We ran rev-vdW-DF2 on HCHO adsorbed on Mo(110) with a precoverage of 3.6 PF3 nm⁻² (surface cell area 1.12 nm²) (remark: this method missed its lab check on clean surfaces) and found that its adsorption energy (negative values indicate binding) is -2.46 eV and its change in adsorption energy relative to the clean surface (positive = weaker binding) is -0.07 eV.
We ran optB88-vdW//rev-vdW-DF2 on (CH3)3CNH2 on Ru(0001) with 5.9 preadsorbed Cl atoms per nm² (surface cell area 1.02 nm²) (remark: the same calculation in rev-vdW-DF2 missed its lab check on clean surfaces) and found that its adsorption energy (negative values indicate binding) is -1.45 eV and its change in adsorption energy relative to the clean surface (positive = weaker binding) is 0.03 eV.
We ran RPBE//rev-vdW-DF2 on IrH(PF3)4 on Ir(111) with 3.7 preadsorbed N atoms per nm² (surface cell area 1.61 nm²) (remark: the same calculation in rev-vdW-DF2 missed its lab check on clean surfaces; an adsorbed state may be short-lived) and found that its adsorption energy (negative values indicate binding) is 0.54 eV and its change in adsorption energy relative to the clean surface (positive = weaker binding) is 0.08 eV.
We ran rev-vdW-DF2//r2SCAN+rVV10 on W(CO)6 on aminated monoclinic-phase HfO2(001), 3.8 μ₂-NH2 and 3.8 μ₂-OH per nm² (0.95 intact molecules per nm²) (remark: not checked against measurements; the surface is metastable, as it has a lower form; at best metastable, as a reacted form is lower in r2SCAN+rVV10) and found that its E_ads (negative for stable adsorption) is -0.44 eV.